Pd₂Ag₇ (P6̄2m) was studied in vdW-DF3-opt1, where its density of states N(E) averaged over approximately E_F ± 0.4 eV equals 0.321 states/eV per atom.
Y substituting for Pd (site 2 of 2) in D022 TaPd3 (I4/mmm) (1 in 27) was studied in HSE, where its density of states N(E) averaged over approximately E_F ± 0.4 eV equals 0.368 states/eV per atom.
Bi on the Te site (site 2 of 3) in a sheet of Hf₂TaS₃Te₃ (substitution level 1/9) was studied in GGA-PBEsol, where its density of states N(E) averaged over approximately E_F ± 0.4 eV equals 0.396 states/eV per atom.
Within GGA-PBEsol, a (010) thin film of Mg₂Zn₃Al₂ (~10 Å thick, indexed on the ordered crystal's axes) is found to have a WF of 4.19 eV.
Within GGA-PBEsol, a Cs₂WBr₆(111) slab (Fm3̄m) (12.2 Å thick film) is found to have a specific surface energy of 0.08 J m⁻².
Within GGA-PBEsol, Rb₆BiAsS₈ (P4̄3m) is found to have a refractive index difference n_e − n_o of 0.000.
a Pb₂Sn₂HgS₅(010) slab (Cm) (8.3 Å thick film) was studied in GGA-PBEsol, where its valence band maximum below the vacuum level equals 4.63 eV.
Zr on the Ta site in TaNb₅As₂P₄ (P1) (substitution level 1/4) was studied in GGA-PBEsol, where its substitutional energy equals -0.46 eV.
VIr₂TeSe₅ (Cm) was studied in SevenNet-0 (machine-learned potential), where its transverse acoustic velocity v_T in polycrystalline form equals 1.661 km s⁻¹ and its θ_D from the mean sound velocity equals 201.7 K.
a CdInSbSe(112̄0) slab (R3m) (11.2 Å thick film) was studied in GGA-PBEsol, where its CBM depth below vacuum equals 4.14 eV.
Within r2SCAN+SOC, Na on the Ta site in fergusonite GdTaO₄ (C2/c) (substitution level 1/4) is found to have a net spin magnetisation per cell of 23.91 Bohr magnetons, a highest spin moment of any atom of 6.721 Bohr magnetons and a largest orbital moment magnitude on any atom of 0.024 Bohr magnetons.
Within HISS, a CsHgInCl₆(112̄0) slab (P312) (10.1 Å thick film) (remark: doubtful: it includes the strain energy of another functional's geometry) is found to have a specific surface energy of 0.09 J m⁻².
Within HSE, RbLiTe (P4/nmm) is found to have an electron band mass of 0.25 mₑ.
The (11-20) surface of RuIr (P-6m2) (4.1 Å film) was studied in HSE12s (remark: doubtful: it includes the strain energy of another functional's geometry), where its specific surface energy equals 3.33 J m⁻².
Within r²SCAN, BaSrAg₆In (P3m1) is found to have a bulk modulus B of 53 GPa.
Within HSE03, a Ba₂Mn₃As₂O₂(100) slab (I4/mmm) (3.9 Å thick film) (remark: not the ground state) is found to have a calculated band gap E_g of 0.00 eV.